| Crystal | Symmetry | Functional | Calculated band gap [eV] |
|---|---|---|---|
| SrCd2SbBi | Cm | DFT (r2SCAN) | 0.00 |